{"compound": "CdAlAsSe", "space_group": "R3m", "method": "r²SCAN+rVV10 with HSE06 band edges", "Fermi-level limit for hole doping measured upward from the top of the valence band [eV]": 0.61, "n-type pinning energy below the conduction band minimum [eV]": 0.12}
{"compound": "orthorhombic ScBiO4", "space_group": "Cmmm", "method": "r²SCAN with HSE06 band edges", "Fermi-level limit for hole doping measured upward from the top of the valence band [eV]": 1.36, "n-type pinning energy below the conduction band minimum [eV]": -0.52}
{"compound": "monoclinic TaMg2N3", "space_group": "C2/m", "method": "r²SCAN with HSE06 band edges", "Fermi-level limit for hole doping measured upward from the top of the valence band [eV]": 1.08, "n-type pinning energy below the conduction band minimum [eV]": 0.02}
{"compound": "orthorhombic Sc2Se3", "space_group": "Fddd", "method": "r²SCAN with HSE06 band edges", "Fermi-level limit for hole doping measured upward from the top of the valence band [eV]": 0.18, "n-type pinning energy below the conduction band minimum [eV]": -0.72}